{"formula": "lead hafnium oxide", "sg": "R3m", "case": "(0001) plane strained biaxially by +2%", "xc": "DFT-LDA", "strain energy [meV/atom]": 9.768, "mean in-plane stress (negative in compression) [GPa]": 5.716}
{"formula": "B2NP", "sg": "Cm", "case": "-0.75% biaxial strain in the (001) plane", "xc": "MACE-MPA-0 (machine-learned potential)", "strain energy [meV/atom]": 0.887, "mean in-plane stress (negative in compression) [GPa]": -2.146}
{"formula": "Pb2LaNbO6", "sg": "C2/m", "case": "(010) biaxial strain, ε_∥ = +1%, ε_⊥ = 0", "xc": "DFT (PBE)", "strain energy [meV/atom]": 1.607, "mean in-plane stress (negative in compression) [GPa]": 1.922}
{"formula": "CdZnO2", "sg": "P3m1", "case": "(0001) plane strained biaxially by +0.75%", "xc": "revPBE", "strain energy [meV/atom]": 0.781, "mean in-plane stress (negative in compression) [GPa]": 1.153}
{"formula": "CdHgSeTe", "sg": "Pmm2", "case": "+1.8% shear strain between [001] and [010]", "xc": "DFT (PBEsol)", "strain energy [meV/atom]": 0.603, "τ [GPa]": 0.351}
{"formula": "Au5Sn", "sg": "R32", "case": "(10-10) plane strained biaxially by +1.6%", "xc": "r2SCAN meta-GGA", "remark": "doubtful", "strain energy [meV/atom]": 2.948}
{"formula": "Ga3As2Sb", "sg": "Imm2", "case": "(100) plane strained biaxially by -3%", "xc": "MACE-MPA-0+D3(BJ) (machine-learned potential)", "strain energy [meV/atom]": 17.76, "mean in-plane stress (negative in compression) [GPa]": -3.950}
{"formula": "Pt4Ni4GeSi7", "sg": "Pm", "case": "(001) plane strained biaxially by -3.6%", "xc": "SevenNet-0 (machine-learned potential)", "strain energy [meV/atom]": 22.40, "mean in-plane stress (negative in compression) [GPa]": -7.030}
{"formula": "MgCdGa4O8", "sg": "F-43m", "case": "(001) plane strained biaxially by +1%", "xc": "DFT (PBE)", "strain energy [meV/atom]": 1.028, "mean in-plane stress (negative in compression) [GPa]": 1.560}
{"formula": "SiO2", "sg": "P6222", "case": "+1.6% biaxial strain in the (11-20) plane, other dimensions held", "xc": "Tersoff (force field)", "strain energy [meV/atom]": 5.804, "mean in-plane stress (negative in compression) [GPa]": 3.964}
{"formula": "Zn4InScO7", "sg": "P6_3/mmc", "case": "(0001) biaxial strain, ε_∥ = +3%, ε_⊥ = 0", "xc": "r2SCAN meta-GGA", "strain energy [meV/atom]": 24.12, "mean in-plane stress (negative in compression) [GPa]": 9.821}
{"formula": "rhombohedral tetraaluminium tricarbide", "case": "(11-20) biaxial strain, ε_∥ = +4.5%, ε_⊥ = 0", "xc": "DFT (PBE)", "strain energy [meV/atom]": 51.98, "mean in-plane stress (negative in compression) [GPa]": 14.48}